HSE06 gives Mg3Sc4Hf in P4/mmm a density of states within about 0.4 eV of the Fermi level of 0.697 states/eV per atom. r2SCAN+rVV10 predicts that neutral V_{K} (12-fold site) in Ruddlesden-Popper K3Cu2F7 (calculated in a cell of 24 atoms) has a density of states within about 0.4 eV of the Fermi level of 0.147 states/eV per atom, a spin polarisation near the Fermi level of -97.88 %, a net spin moment of the cell of 5 μB and a largest spin moment on one atom of 0.928 μB. optB86b-vdW gives YPt2Al in R-3m a density of states within about 0.4 eV of the Fermi level of 0.475 states/eV per atom. HISS predicts that Rh8PbGe5Si2 in P1 (dopants on nearby sites) has a density of states within about 0.4 eV of the Fermi level of 0.261 states/eV per atom.